First-principles data

UCdO4 in Cmmm, neutral O vacancy (3-fold site), 24-atom cell; PBEsol+SOC (remark: doubtful: the moment doesn't fit the electron count, so bands are partly filled on this k-mesh); net spin moment of the cell: 1.66 μB; largest spin moment on one atom: 0.664 μB; largest orbital moment on one atom, in size: 0.701 μB
La2CN3Cl in Cmmm, neutral Cl vacancy, 28-atom cell; r²SCAN+rVV10; net spin moment of the cell: 1 μB; largest spin moment on one atom: 0.026 μB
trigonal rubidium silver platinum fluoride RbAgPtF6 in P312, O at the F position, dopant: O, 5.56%; GGA-PBEsol; net spin moment of the cell: 1 μB; largest spin moment on one atom: 0.415 μB
rhombohedral yttrium scandium nitride Y3Sc4N7 in R-3m, neutral Y vacancy (site 2 of 2), supercell of 42 atoms; GGA-PBEsol (remark: doubtful: it relaxed to a cell whose proportions differ from the given one's by over 8%); net spin moment of the cell: 1.875 μB; largest spin moment on one atom: 0.237 μB
wolframite-type NiMoO4 in P2/c, Se substituting for Ni, 1 in 4; SCAN+rVV10 (remark: not the ground state; doubtful: the moment doesn't fit the electron count, so bands are partly filled on this k-mesh); net spin moment of the cell: 5.838 μB; largest spin moment on one atom: 1.636 μB
In2Al2N3P in Pm, neutral In vacancy (next to 2 N and 2 P), under -2.4% of biaxial strain in the (001) plane (on the ordered crystal's own axes), 32-atom cell; optB88-vdW; net spin moment of the cell: 0.999 μB; largest spin moment on one atom: 0.472 μB
rhombohedral Sb2Te3 in R-3m, Mn substituting for Sb, 1 in 14; HSE (remark: doubtful: the k-mesh, or the interpolation on it, may be too coarse); net spin moment of the cell: 4 μB
pyrite-type SnO2, Rh at the Sn position, sublattice concentration 1/16; TM; net spin moment of the cell: 0.995 μB; largest spin moment on one atom: 0.548 μB
monoclinic platinum palladium sulfide PtPdS4 in P2_1/c, I at the S position (next to 2 Pd and 1 S), dopant: I, 6.25%; r²SCAN+rVV10; net spin moment of the cell: 1 μB; largest spin moment on one atom: 0.411 μB
titanite-type CaGe2O5 in C2/c, Au at the Ge position (4-fold site), sublattice concentration 1/8; GGA-PBEsol; net spin moment of the cell: 1 μB; largest spin moment on one atom: 0.231 μB
tetragonal gallium aluminum arsenide Ga4AlAs5 in I-4m2, neutral As vacancy (site 1 of 3), supercell of 50 atoms; GGA-PBEsol (remark: doubtful); net spin moment of the cell: 0.327 μB; largest spin moment on one atom: 0.031 μB
4H-ZnS, Bi at the S position (site 2 of 2), sublattice concentration 1/16; DFT-LDA (remark: doubtful: the moment doesn't fit the electron count, so bands are partly filled on this k-mesh); net spin moment of the cell: 0.523 μB; largest spin moment on one atom: 0.206 μB